LDA run on parallel-aligned MoS2 bilayer undergoing in-plane interlayer translation from AbA BcB to AbA CaC registry, biaxially strained by -2%, stacking written from the bottom layer up, anion sites capitalized (remark: not checked against measurements) finished: shear domain wall energy (Frenkel-Kontorova model) = 1.135 eV/nm, tensile domain wall energy (Frenkel-Kontorova model) = 1.815 eV/nm, Frenkel–Kontorova width of a tensile-type domain wall = 6.14 nm
optB86b-vdW run on anti-aligned bilayer HfSe2 under interlayer sliding (initial stacking AbC AcB, final stacking AbC BaC), biaxially strained by +2%, stacking written from the bottom layer up, anion sites capitalized (remark: not checked against measurements; sensitive to the choice of valence shells) finished: shear domain wall energy (Frenkel-Kontorova model) = 0.632 eV/nm, tensile domain wall energy (Frenkel-Kontorova model) = 0.967 eV/nm, Frenkel–Kontorova width of a tensile-type domain wall = 6.69 nm
optB86b-vdW run on anti-aligned bilayer PtS2 under interlayer sliding (initial stacking AbC AcB, final stacking AbC BaC), biaxially strained by +4%, stacking written from the bottom layer up, anion sites capitalized (remark: not checked against measurements; sensitive to the choice of valence shells) finished: shear domain wall energy (Frenkel-Kontorova model) = 0.987 eV/nm, tensile domain wall energy (Frenkel-Kontorova model) = 1.530 eV/nm, Frenkel–Kontorova width of a tensile-type domain wall = 4.70 nm
r2SCAN+rVV10 run on parallel-aligned WSe2 bilayer undergoing in-plane interlayer translation from AbA BcB to AbA CaC registry, biaxially strained by -4%, stacking written from the bottom layer up, anion sites capitalized (remark: not checked against measurements) finished: shear domain wall energy (Frenkel-Kontorova model) = 0.964 eV/nm, tensile domain wall energy (Frenkel-Kontorova model) = 1.509 eV/nm, Frenkel–Kontorova width of a tensile-type domain wall = 8.30 nm
rev-vdW-DF2 run on parallel-aligned MoSe2 bilayer undergoing in-plane interlayer translation from AbA BcB to AbA CaC registry, biaxially strained by +4%, stacking written from the bottom layer up, anion sites capitalized (remark: not checked against measurements; sensitive to the choice of valence shells) finished: shear domain wall energy (Frenkel-Kontorova model) = 0.858 eV/nm, tensile domain wall energy (Frenkel-Kontorova model) = 1.383 eV/nm, Frenkel–Kontorova width of a tensile-type domain wall = 5.05 nm
rev-vdW-DF2 run on a bilayer of MoSSe (S-Mo-Se from the bottom) on MoSSe (Se-Mo-S from the bottom) sliding from AbA BcB to AbA CaC stacking, sites lettered from the bottom, anions in capitals (remark: not checked against measurements; sensitive to the choice of valence shells) finished: shear domain wall energy (Frenkel-Kontorova model) = 0.968 eV/nm, tensile domain wall energy (Frenkel-Kontorova model) = 1.554 eV/nm, Frenkel–Kontorova width of a tensile-type domain wall = 5.90 nm
LDA run on a parallel bilayer of InSe sliding from AbbA BccB to AbbA CaaC stacking, under a vertical pressure of 0.5 GPa, sites lettered from the bottom, anions in capitals (remark: not checked against measurements) finished: shear domain wall energy (Frenkel-Kontorova model) = 0.784 eV/nm, tensile domain wall energy (Frenkel-Kontorova model) = 1.313 eV/nm, Frenkel–Kontorova width of a tensile-type domain wall = 4.78 nm
LDA run on a parallel bilayer of WS2 sliding from AbA BcB to AbA CaC stacking, at +1% biaxial strain, sites lettered from the bottom, anions in capitals (remark: not checked against measurements) finished: shear domain wall energy (Frenkel-Kontorova model) = 1.084 eV/nm, tensile domain wall energy (Frenkel-Kontorova model) = 1.721 eV/nm, Frenkel–Kontorova width of a tensile-type domain wall = 6.01 nm
optB86b-vdW run on anti-aligned bilayer PtSe2 under interlayer sliding (initial stacking AbC AcB, final stacking AbC BaC), biaxially strained by -4%, stacking written from the bottom layer up, anion sites capitalized (remark: not checked against measurements; sensitive to the choice of valence shells) finished: shear domain wall energy (Frenkel-Kontorova model) = 0.775 eV/nm, tensile domain wall energy (Frenkel-Kontorova model) = 1.352 eV/nm, Frenkel–Kontorova width of a tensile-type domain wall = 5.01 nm
LDA run on an antiparallel bilayer of ZrSe2 sliding from AbC AcB to AbC BaC stacking, at +4% biaxial strain, sites lettered from the bottom, anions in capitals (remark: not checked against measurements) finished: shear domain wall energy (Frenkel-Kontorova model) = 0.585 eV/nm, tensile domain wall energy (Frenkel-Kontorova model) = 0.874 eV/nm, Frenkel–Kontorova width of a tensile-type domain wall = 6.48 nm
r2SCAN+rVV10 run on anti-aligned bilayer SnSe2 under interlayer sliding (initial stacking AbC AcB, final stacking AbC BaC), under a normal load of 4 GPa, stacking sequence read from the bottom, uppercase = anion (remark: not checked against measurements) finished: shear domain wall energy (Frenkel-Kontorova model) = 1.291 eV/nm, tensile domain wall energy (Frenkel-Kontorova model) = 2.100 eV/nm, Frenkel–Kontorova width of a tensile-type domain wall = 3.32 nm
r2SCAN+rVV10 run on a bilayer of α-In2Se3 (fourfold side up) on α-In2Se3 (fourfold side down) sliding from AbBcA BaCcB to AbBcA CbAaC stacking, at +1% biaxial strain, sites lettered from the bottom, anions in capitals (remark: not checked against measurements) finished: shear domain wall energy (Frenkel-Kontorova model) = 0.726 eV/nm, tensile domain wall energy (Frenkel-Kontorova model) = 1.303 eV/nm, Frenkel–Kontorova width of a tensile-type domain wall = 6.14 nm
optB86b-vdW run on a bilayer of α-In2Se3-type Ga2S3 (fourfold side up) on α-In2Se3-type Ga2S3 (fourfold side down) sliding from AbBcA BaCcB to AbBcA CbAaC stacking, sites lettered from the bottom, anions in capitals (remark: not checked against measurements; sensitive to the choice of valence shells) finished: shear domain wall energy (Frenkel-Kontorova model) = 0.702 eV/nm, tensile domain wall energy (Frenkel-Kontorova model) = 1.283 eV/nm, Frenkel–Kontorova width of a tensile-type domain wall = 7.11 nm
LDA run on parallel-stacked bilayer BN sliding from the Ab Bc to the Ab Ca configuration, under a normal load of 4 GPa, stacking sequence read from the bottom, uppercase = anion (remark: not checked against measurements) finished: shear domain wall energy (Frenkel-Kontorova model) = 1.101 eV/nm, tensile domain wall energy (Frenkel-Kontorova model) = 1.782 eV/nm, Frenkel–Kontorova width of a tensile-type domain wall = 7.13 nm
rev-vdW-DF2 run on anti-aligned bilayer HfS2 under interlayer sliding (initial stacking AbC AcB, final stacking AbC BaC), under a normal load of 2 GPa, stacking sequence read from the bottom, uppercase = anion (remark: not checked against measurements; sensitive to the choice of valence shells) finished: shear domain wall energy (Frenkel-Kontorova model) = 0.910 eV/nm, tensile domain wall energy (Frenkel-Kontorova model) = 1.415 eV/nm, Frenkel–Kontorova width of a tensile-type domain wall = 5.35 nm
LDA run on bilayer of α-In2Se3-type In2S3 (fourfold side down) on α-In2Se3-type In2S3 (fourfold side up) sliding from AcBbA BcCaB to AcBbA CaAbC stacking, bottom-up stacking notation, uppercase anions (remark: not checked against measurements; a layer's own planes slip at some shifts, so it may keep its form only by symmetry) finished: shear domain wall energy (Frenkel-Kontorova model) = 0.717 eV/nm, tensile domain wall energy (Frenkel-Kontorova model) = 1.311 eV/nm, Frenkel–Kontorova width of a tensile-type domain wall = 6.23 nm
rev-vdW-DF2 run on parallel bilayer of WSi2N4 sliding from AbBcBbA BcCaCcB to AbBcBbA CaAbAaC stacking, bottom-up stacking notation, uppercase anions (remark: not checked against measurements; sensitive to the choice of valence shells) finished: shear domain wall energy (Frenkel-Kontorova model) = 1.567 eV/nm, tensile domain wall energy (Frenkel-Kontorova model) = 2.610 eV/nm, Frenkel–Kontorova width of a tensile-type domain wall = 12.46 nm
r2SCAN+rVV10 run on parallel bilayer GaS sliding from the AbbA BccB to the AbbA CaaC configuration, bottom-up stacking notation, uppercase anions (remark: not checked against measurements) finished: shear domain wall energy (Frenkel-Kontorova model) = 0.723 eV/nm, tensile domain wall energy (Frenkel-Kontorova model) = 1.169 eV/nm, Frenkel–Kontorova width of a tensile-type domain wall = 7.36 nm